DFT results

Task: estimate the DFT-PBEsol result for the C11b MoSi2 (112)[1-10] symmetric tilt GB with Mn on Si sites (solute coverage 1.22 atoms/nm²) (remark: not checked against measurements).
Answer: ΔE_seg, most stable site, referenced to the like site in bulk MoSi2 (negative for binding) -0.86 eV